{"formula": "Kr", "sg": "Fm-3m", "case": "(111) plane strained biaxially by +1%", "expt.": "unstrained Kr (solid, Fm-3m): electron mass = 0.5 m_e (from Wannier series of methyl iodide impurity, impurity absorption spectra)", "xc": "r²SCAN+D3(BJ)", "electron effective mass m* [m₀]": 0.47}
{"formula": "CdPbSeTe", "sg": "P4/nmm", "case": "external pressure of 4 GPa", "xc": "GGA-PBEsol", "remark": "doubtful", "reflectivity at 589 nm [%]": 58.36, "refractive index n (λ = 589 nm)": 5.131}
{"formula": "TiTa3Si2C6", "sg": "P3m1", "xc": "HSEsol", "electronic density of states near the Fermi level (within about 0.4 eV) [states/eV per atom]": 0.182}
{"formula": "Ti5Cd3", "sg": "Cmmm", "xc": "HSE", "bulk modulus K [GPa]": 106}